DFT results

## (010)-oriented Ge₂SeTe surface (Cm, No. 8), thickness t = 4.0 Å
HSE06 results
average nearest-neighbor distance: 2.605 Å
slab thickness between the outermost nuclei: 1.964 Å
minimum interatomic distance: 2.557 Å

## CaZnO₂ (Pnma, No. 62), Lu substituting for Ca, 1 of 8 replaced
LDA results
computed largest gap near E_F: 1.922 eV
computed ε(lowest unoccupied) − ε(highest occupied): 0.000 eV

## (101̄1)-oriented VNi₆Ge₆ surface (P6/mmm, No. 191), thickness t = 7.5 Å
r2SCAN results
N(E) within ~0.2 eV of E_F: 0.574 states/eV per atom
spin polarisation in the vicinity of the Fermi level: -0.10 %
largest single-site spin moment (m_max): 2.439 Bohr magnetons

## Ba₆RhPd (C2/m, No. 12), neutral Pd vacancy defect, 32-site supercell, all Δμ = 0 relative to the elemental phases
PET-MAD-S 1.6 (machine-learned potential) results
defect formation energy: 1.18 eV